Crystal & Symmetry & Case & Theory & Remark & Result \\
\hline
4H-SiC:Bi (P63mc, [Bi] = 1.3×10²¹ cm⁻³, 2.78% of C sites) & - & dopants: neutral and periodic, site: hexagonal, neighbors: 4 Si, lattice: undoped r2SCAN, site symmetry: 3m, SOC: off & TASK on r2SCAN geometries & not checked against measurements; another form is close in energy, and other methods may prefer it; the valence band edge is ill-defined & calculated mean energy of the majority-spin Bi p level in the gap (above the valence band edge) 0.31 eV; calculated bottom of the majority-spin Bi p level in the gap (above the valence band edge) -0.39 eV; calculated top of the majority-spin Bi p level in the gap (above the valence band edge) 0.99 eV; electron filling of the majority-spin bismuth p level in the bandgap 100 %; share on Bi of the majority-spin Bi p level in the gap 30 % \\
Pca2_1 Hf$_{0.5}$Zr$_{0.5}$O$_2$:(Al,Ga) with 6.25% Al and 6.25% Ga on the cation sublattice and 3.12% charge-compensating V_O on the O sublattice & - & zero stress, one Hf$_{14}$Zr$_{14}$Al$_2$Ga$_2$O$_{62}$ special quasirandom structure (SQS) & r2SCAN+rVV10 & not checked against measurements; the polar phase is strongly distorted & orientationally averaged ε$_∞$ 4.69 \\
ZnInGaO4 & R3m & As on Ga's site, ordered model, neutral, 1e20 defects/cm³ & PBEsol (partly with r2SCAN force constants) + T-matrix and Boltzmann transport & the same calculation in r2SCAN missed its lab check; the real, disordered material conducts heat much less well & average phonon-defect scattering rate at 0.5 THz 0.070 ns⁻¹; average phonon-defect scattering rate at 1 THz 1.4 ns⁻¹; average phonon-defect scattering rate at 1.5 THz 13 ns⁻¹; average phonon-defect scattering rate at 2 THz 110 ns⁻¹; average phonon-defect scattering rate at 3 THz 74 ns⁻¹; average phonon-defect scattering rate at 4 THz 52 ns⁻¹ \\
an isolated pair of neutral Mg and Cd atoms & - & lowest electronic state found, relative to the separate atoms & scalar-relativistic ωB97M-V & not checked against measurements & interatomic potential energy U(r) at r = 3 Å 0.098 eV \\
HCOOH* → CHOH* + O* on Rh(111) precovered with 9.9 CO/nm² & - & simulation cell of 1.01 nm² in the surface plane & optB88-vdW//rev-vdW-DF2 & not checked against measurements & reaction energy with each species adsorbed separately 1.09 eV \\
ScAl & Pm-3m & randomly placed Al atoms on Sc sites, 6.1 per 100 lattice sites, or 12% of the Sc sites, atoms at rest, averaged over directions & r2SCAN + Kubo-Greenwood on PBEsol geometries & not checked against measurements; many defects may have changed form on relaxing; a cell changed shape, which a film might not allow & residual (zero-temperature) resistivity 112 μΩ cm; specific residual resistivity of the defects ρ$_0$/c 18 μΩ cm per % of sites \\
the gas-phase dissociation ZnMe2(NMe3) → ZnMe(NMe3) + CH3 & - & - & r2SCAN-D4//ωB97X-D3(BJ) & not checked against measurements & bond cleavage energy at 0 K 2.93 eV \\
one Cu atom on free-standing graphene with a six-atom hole (one ring) whose 6 rim atoms are replaced by N & - & - & RPBE on r2SCAN+rVV10 geometries & the same calculation in r2SCAN+rVV10 missed its lab check & depth of the deepest binding site below the free-atom energy (positive if bound) 2.78 eV; energy relative to an adatom on the pristine sheet at its deepest site -2.89 eV \\